Calculated properties

Formula & Symmetry & Case & Functional & Remark & Isotropic part of the ²⁹Si hyperfine tensor [MHz] & A$_{dip}$(²⁹Si) (A∥ = A$_{iso}$ + 2A_dip) [MHz] \\
\hline
diamond cubic silicon & - & Zn on a lattice site paired with the Cu interstitial, charge +1, spin 1, about C3v symmetry, nucleus: Si with 4 Si at 2.35 to 2.37 Å, 2.35 Å from the atom with the most spin, mean of 6 alike & HSE06 & the ground state is unsure; probably depends on the cell's size; the isotropic part lacks core polarization & -0.10 & -1.87 \\
zinc-blende GeSi & - & Si-site B paired with a Si vacancy, an ordered alloy, charge 0, spin 1/2, about Cs symmetry, nucleus: Si with 4 Ge at 2.39 to 2.44 Å, 5.91 Å from the atom with the most spin, mean of 2 alike & HSE06 & the isotropic part lacks core polarization & -16.1 & -4.26 \\
4H-silicon carbide & - & carbon–silicon divacancy, 4H polytype, charge +1, spin 3/2, on the hexagonal site of C and the hexagonal site of Si, about C3v symmetry, nucleus: Si with 4 C at 1.88 to 1.89 Å, 3.58 Å from the atom with the most spin, mean of 3 alike & DD-PBE0 on HSE06 geometries & a state with opposed spins is lower; not HSE06's ground state; the isotropic part lacks core polarization & 0.68 & -0.11 \\
beta-silicon nitride & No. 176 & C interstitial, charge +1, spin 1/2, about C1 symmetry, nucleus: Si with 4 N at 1.71 to 1.91 Å, 2.76 Å from the atom with the most spin & HSE06 & the isotropic part lacks core polarization & -55.9 & -3.89 \\
alpha-quartz silicon dioxide & No. 154 & O-site C paired with O-site N, charge 0, spin 1/2, about C1 symmetry, nucleus: Si with 3 O at 1.62 to 1.64 Å and 1 C at 1.86 Å, 1.86 Å from the atom with the most spin & r2SCAN on HSE06 geometries & the isotropic part lacks core polarization & 47.0 & -1.74 \\
sinoite (disilicon dinitride oxide) & - & N-site C, charge 0, spin 1/2, about C1 symmetry, nucleus: Si with 1 O at 1.62 Å and 3 N at 1.71 to 1.73 Å, 4.42 Å from the atom with the most spin & HSE06 & the isotropic part lacks core polarization & -5.30 & -0.57 \\